Relaxed structures from a DFT study of CFCCHC(CF2)O adsorbed on Al/Cu-terminated θ-CuAl2(101)

They can include metastable forms and reference structures, such as a clean host or a free molecule. Learned potentials proposed many of the starting structures, and made any amorphous part.

A slab (Al48C5Cu24F3HO), relaxed in rev-vdW-DF2 with the first 30 atoms held:
82
Lattice="12.0884 0 0 -3.0221 11.6434 0 0 0 25" pbc="T T F"
Al 3.979 2.763 6
Al 10.023 2.763 6
Al 0.957 6.644 6
Al 7.001 6.644 6
Al -2.065 10.525 6
Al 3.979 10.525 6
Cu 0 1.254 6.348
Cu 6.044 1.254 6.348
Cu 3.022 5.135 6.348
Cu 9.066 5.135 6.348
Cu 0 9.016 6.348
Cu 6.044 9.016 6.348
Al 0.957 3.626 6.696
Al 7.001 3.626 6.696
Al 3.979 7.507 6.696
Al 10.023 7.507 6.696
Al 0.957 11.388 6.696
Al 7.001 11.388 6.696
Al 2.065 1.235 7.896
Al 8.11 1.235 7.896
Al -0.957 5.116 7.896
Al 5.088 5.116 7.896
Al 2.065 8.997 7.896
Al 8.11 8.997 7.896
Cu 3.022 3.607 8.244
Cu 9.066 3.607 8.244
Cu 0 7.488 8.244
Cu 6.044 7.488 8.244
Cu 3.022 11.369 8.244
Cu 9.066 11.369 8.244
Al 5.062 2.102 8.562
Al 11.124 2.104 8.572
Al 2.021 5.953 8.582
Al 8.096 5.973 8.592
Al -0.993 9.828 8.611
Al 5.07 9.842 8.628
Al 0.95 3.591 9.741
Al 6.997 3.565 9.722
Al 3.987 7.414 9.749
Al 0.934 11.346 9.72
Al 7.017 11.371 9.741
Al 10.038 7.437 9.801
Cu 3.004 2.084 10.129
Cu 9.055 2.051 10.12
Cu 5.988 5.905 10.136
Cu 0.014 5.95 10.238
Cu 2.972 9.817 10.163
Cu 9.054 9.824 10.202
Al 7.038 0.573 10.428
Al 10.027 4.338 10.418
Al 0.963 0.52 10.498
Al 6.957 8.274 10.49
Al 3.845 4.46 10.559
Al 1.137 8.147 10.564
Al 5.059 2.062 11.599
Al 7.995 5.777 11.622
Al 11.07 1.963 11.686
Al 5.102 9.926 11.68
Al -1.145 10.036 11.94
Cu 3.09 0.514 12.001
Cu 9.057 0.525 12.035
Cu -0.038 4.229 12.013
Cu 6.03 4.276 12.002
Cu 8.934 8.065 12.004
Cu 3.319 8.263 12.007
Al 1.896 5.923 12.096
O 0.225 8.715 12.183
Al 1.692 2.562 12.33
Al -1.567 6.122 12.344
Al 2.213 10.981 12.283
Al 7.776 2.627 12.351
Al 4.715 6.321 12.387
Al 7.74 10.498 12.381
C 0.084 8.026 13.375
C -2.028 9.141 13.485
C 1.229 7.134 13.737
C 8.741 9.432 13.77
C -1.065 8.252 14.102
F 2.288 8.016 14.169
F 0.898 6.43 14.876
F 8.162 8.954 14.92
H -1.193 7.765 15.072

A slab (Al48C5Cu24F3HO), relaxed in rev-vdW-DF2 with the first 30 atoms held:
82
Lattice="12.0884 0 0 -3.0221 11.6434 0 0 0 25" pbc="T T F"
Al 3.979 2.763 6
Al 10.023 2.763 6
Al 0.957 6.644 6
Al 7.001 6.644 6
Al -2.065 10.525 6
Al 3.979 10.525 6
Cu 0 1.254 6.348
Cu 6.044 1.254 6.348
Cu 3.022 5.135 6.348
Cu 9.066 5.135 6.348
Cu 0 9.016 6.348
Cu 6.044 9.016 6.348
Al 0.957 3.626 6.696
Al 7.001 3.626 6.696
Al 3.979 7.507 6.696
Al 10.023 7.507 6.696
Al 0.957 11.388 6.696
Al 7.001 11.388 6.696
Al 2.065 1.235 7.896
Al 8.11 1.235 7.896
Al -0.957 5.116 7.896
Al 5.088 5.116 7.896
Al 2.065 8.997 7.896
Al 8.11 8.997 7.896
Cu 3.022 3.607 8.244
Cu 9.066 3.607 8.244
Cu 0 7.488 8.244
Cu 6.044 7.488 8.244
Cu 3.022 11.369 8.244
Cu 9.066 11.369 8.244
Al 5.058 2.074 8.585
Al 11.102 2.078 8.576
Al 2.023 5.96 8.588
Al 8.124 5.965 8.632
Al -0.983 9.85 8.595
Al 5.048 9.828 8.612
Al 0.979 3.538 9.69
Al 6.991 3.566 9.744
Al 0.971 11.339 9.744
Al 6.979 11.355 9.694
Al 3.973 7.434 9.753
Al 10.04 7.512 9.777
Cu 2.995 2.026 10.141
Cu 9.024 2.043 10.117
Cu 6.022 5.926 10.14
Cu 2.973 9.794 10.15
Cu -0.031 5.923 10.173
Cu 9.036 9.81 10.165
Al 0.968 0.437 10.545
Al 6.959 0.514 10.488
Al 10.025 4.334 10.494
Al 3.97 4.37 10.499
Al 6.989 8.285 10.525
Al 0.856 8.291 10.562
Al 2.012 5.879 11.619
Al 11.038 1.926 11.663
Al 5.022 2.007 11.664
Al 8.055 5.818 11.655
Al 5.037 9.798 11.67
Al -1.057 9.772 11.848
Cu 0.034 4.174 11.904
Cu 3.062 0.422 12.03
Cu 8.979 0.467 11.995
Cu 6.029 4.314 12.027
Cu 3.031 8.19 12.02
Cu 8.98 8.103 12.079
Al -1.331 6.409 12.242
Al 7.813 10.623 12.238
Al 7.686 2.558 12.33
Al 4.659 6.394 12.342
Al 1.665 10.286 12.342
Al 1.673 2.466 12.35
C -2.091 9.103 13.597
O -0.344 6.708 13.674
C 8.73 9.682 13.699
C -0.417 7.593 14.683
C -1.295 8.704 14.681
F 8.083 9.521 14.909
H -1.343 9.296 15.6
C 0.414 7.369 15.757
F 1.213 6.328 15.854
F 0.518 8.173 16.8

A slab (Al48C5Cu24F3HO), relaxed in rev-vdW-DF2 with the first 30 atoms held:
82
Lattice="12.0884 0 0 -3.0221 11.6434 0 0 0 25" pbc="T T F"
Al 3.979 2.763 6
Al 10.023 2.763 6
Al 0.957 6.644 6
Al 7.001 6.644 6
Al -2.065 10.525 6
Al 3.979 10.525 6
Cu 0 1.254 6.348
Cu 6.044 1.254 6.348
Cu 3.022 5.135 6.348
Cu 9.066 5.135 6.348
Cu 0 9.016 6.348
Cu 6.044 9.016 6.348
Al 0.957 3.626 6.696
Al 7.001 3.626 6.696
Al 3.979 7.507 6.696
Al 10.023 7.507 6.696
Al 0.957 11.388 6.696
Al 7.001 11.388 6.696
Al 2.065 1.235 7.896
Al 8.11 1.235 7.896
Al -0.957 5.116 7.896
Al 5.088 5.116 7.896
Al 2.065 8.997 7.896
Al 8.11 8.997 7.896
Cu 3.022 3.607 8.244
Cu 9.066 3.607 8.244
Cu 0 7.488 8.244
Cu 6.044 7.488 8.244
Cu 3.022 11.369 8.244
Cu 9.066 11.369 8.244
Al 5.073 2.096 8.58
Al 11.118 2.092 8.577
Al 2.073 5.958 8.619
Al 8.074 5.95 8.576
Al -1 9.84 8.625
Al 5.053 9.84 8.622
Al 0.958 3.573 9.736
Al 7.021 3.557 9.735
Al 10.034 7.413 9.708
Al 0.956 11.376 9.713
Al 7.014 11.371 9.723
Al 3.999 7.452 9.815
Cu 9.052 2.042 10.13
Cu 2.997 2.059 10.112
Cu 0.006 5.927 10.153
Cu 6.038 5.929 10.166
Cu 2.954 9.795 10.174
Cu 8.99 9.817 10.209
Al 0.913 0.538 10.485
Al 6.997 0.487 10.514
Al 4.008 4.369 10.501
Al 10.06 4.356 10.477
Al 0.979 8.231 10.532
Al 6.893 8.307 10.523
Al 2.1 5.808 11.647
Al 8.082 5.815 11.612
Al 5.011 1.972 11.66
Al 11.08 2.005 11.68
Al -1.037 9.784 11.654
Al 4.928 9.858 11.77
Cu 9.114 8.107 11.925
Cu 9.121 0.442 11.998
Cu 2.945 0.481 11.978
Cu 0.026 4.309 12.028
Cu 6.065 4.256 11.986
Cu 3.075 8.049 12.126
Al 1.556 10.397 12.243
Al 7.711 2.496 12.332
Al 1.688 2.578 12.326
Al -1.363 6.343 12.352
Al 5.01 6.518 12.444
Al 7.616 10.2 12.433
O 6.122 7.363 13.589
C 3.895 9.296 13.554
C 2.628 9.771 13.774
C 6.159 8.533 14.212
C 7.503 9.15 14.352
C 5.045 9.336 14.402
F 8.502 8.251 14.657
F 2.184 9.873 15.067
H 5.157 10.203 15.058
F 7.535 10.125 15.327

A slab (Al48C5Cu24F3HO), relaxed in rev-vdW-DF2 with the first 30 atoms held:
82
Lattice="12.0884 0 0 -3.0221 11.6434 0 0 0 25" pbc="T T F"
Al 3.979 2.763 6
Al 10.023 2.763 6
Al 0.957 6.644 6
Al 7.001 6.644 6
Al -2.065 10.525 6
Al 3.979 10.525 6
Cu 0 1.254 6.348
Cu 6.044 1.254 6.348
Cu 3.022 5.135 6.348
Cu 9.066 5.135 6.348
Cu 0 9.016 6.348
Cu 6.044 9.016 6.348
Al 0.957 3.626 6.696
Al 7.001 3.626 6.696
Al 3.979 7.507 6.696
Al 10.023 7.507 6.696
Al 0.957 11.388 6.696
Al 7.001 11.388 6.696
Al 2.065 1.235 7.896
Al 8.11 1.235 7.896
Al -0.957 5.116 7.896
Al 5.088 5.116 7.896
Al 2.065 8.997 7.896
Al 8.11 8.997 7.896
Cu 3.022 3.607 8.244
Cu 9.066 3.607 8.244
Cu 0 7.488 8.244
Cu 6.044 7.488 8.244
Cu 3.022 11.369 8.244
Cu 9.066 11.369 8.244
Al 5.051 2.086 8.587
Al 11.144 2.105 8.607
Al 2.034 5.943 8.575
Al 8.094 5.949 8.626
Al -0.981 9.839 8.567
Al 5.029 9.833 8.604
Al 7.005 3.546 9.744
Al 4.002 7.426 9.682
Al 10.037 7.482 9.729
Al 0.967 11.328 9.7
Al 6.979 11.338 9.74
Al 0.998 3.58 9.822
Cu 9.056 2.042 10.137
Cu 6.027 5.89 10.127
Cu 8.994 9.818 10.118
Cu 3.018 2.018 10.177
Cu -0.02 5.928 10.154
Cu 2.944 9.815 10.226
Al 1.008 0.441 10.495
Al 6.997 0.495 10.508
Al 3.963 4.357 10.524
Al 10.021 4.383 10.53
Al 0.978 8.189 10.477
Al 6.904 8.274 10.48
Al 11.093 1.989 11.625
Al -1.075 9.691 11.562
Al 5.038 1.952 11.685
Al 2.011 5.812 11.726
Al 8.037 5.877 11.706
Al 5.005 9.786 11.667
Cu 3.118 8.096 11.922
Cu 8.945 8.183 11.935
Cu 3.128 0.266 11.979
Cu 9.083 0.434 12.027
Cu 6.065 4.273 12.02
Cu -0.086 4.342 12.067
Al 1.719 2.39 12.29
Al 7.706 2.507 12.333
Al 4.76 6.378 12.299
Al -1.356 6.552 12.284
Al 7.656 10.262 12.334
Al 1.397 9.89 12.598
C 1.276 4.918 13.534
O -0.525 7.267 13.675
C 1.866 3.703 13.791
C 0.717 7.291 14.132
C 1.526 6.172 14.224
C 1.206 8.691 14.398
H 2.461 6.287 14.778
F 2.513 3.504 14.976
F 2.408 8.67 15.087
F 0.304 9.368 15.207

A slab (Al48C5Cu24F3HO), relaxed in rev-vdW-DF2 with the first 30 atoms held:
82
Lattice="12.0884 0 0 -3.0221 11.6434 0 0 0 25" pbc="T T F"
Al 3.979 2.763 6
Al 10.023 2.763 6
Al 0.957 6.644 6
Al 7.001 6.644 6
Al -2.065 10.525 6
Al 3.979 10.525 6
Cu 0 1.254 6.348
Cu 6.044 1.254 6.348
Cu 3.022 5.135 6.348
Cu 9.066 5.135 6.348
Cu 0 9.016 6.348
Cu 6.044 9.016 6.348
Al 0.957 3.626 6.696
Al 7.001 3.626 6.696
Al 3.979 7.507 6.696
Al 10.023 7.507 6.696
Al 0.957 11.388 6.696
Al 7.001 11.388 6.696
Al 2.065 1.235 7.896
Al 8.11 1.235 7.896
Al -0.957 5.116 7.896
Al 5.088 5.116 7.896
Al 2.065 8.997 7.896
Al 8.11 8.997 7.896
Cu 3.022 3.607 8.244
Cu 9.066 3.607 8.244
Cu 0 7.488 8.244
Cu 6.044 7.488 8.244
Cu 3.022 11.369 8.244
Cu 9.066 11.369 8.244
Al 5.065 2.106 8.568
Al 11.114 2.085 8.58
Al 2.012 5.955 8.578
Al 8.092 5.953 8.613
Al -0.975 9.847 8.59
Al 5.049 9.831 8.635
Al 0.96 3.567 9.739
Al 3.981 7.414 9.709
Al 10.046 7.46 9.744
Al 6.998 11.348 9.745
Al 0.967 11.382 9.707
Al 7.003 3.549 9.755
Cu 9.047 2.025 10.139
Cu 3.002 2.06 10.144
Cu 5.984 5.892 10.136
Cu 9.017 9.828 10.139
Cu 0.036 5.952 10.236
Cu 2.963 9.839 10.209
Al 0.957 0.488 10.525
Al 7.019 0.502 10.509
Al 10.044 4.325 10.471
Al 0.925 8.284 10.48
Al 6.912 8.287 10.47
Al 3.823 4.44 10.583
Al 5.048 1.988 11.635
Al 8.028 5.778 11.626
Al 11.075 1.96 11.68
Al -1.071 9.834 11.654
Al 5.072 9.824 11.721
Cu 8.885 8.065 11.901
Cu 3.154 8.182 11.929
Cu 3.089 0.441 11.997
Cu -0.029 4.237 11.994
Cu 6.009 4.287 12.022
Cu 9.095 0.437 12.052
Al 1.828 5.995 12.214
Al 1.685 2.528 12.337
Al 7.693 2.524 12.343
Al -1.371 6.38 12.283
Al 4.681 6.376 12.368
Al 7.905 10.497 12.39
Al 1.49 10.149 12.456
C -1.788 8.917 13.3
C 9.02 9.331 13.651
O 1.132 8.986 13.832
C -0.992 7.822 13.915
C 0.436 7.906 14.058
C 1.225 6.677 14.26
H -1.461 7.212 14.706
F 8.468 8.864 14.83
F 0.499 5.684 14.896
F 2.369 6.873 14.993
